Simulation summary

We ran r²SCAN+rVV10 with independent particles and HSE06's gap, at long wavelengths on rhombohedral CsYS₂ in #166 (gap: HSE06, wavelength: 589, thickness: 500) and found that its long-wavelength refractive index (IPA) is 2.16 and its static birefringence Δn (IPA) is 0.048.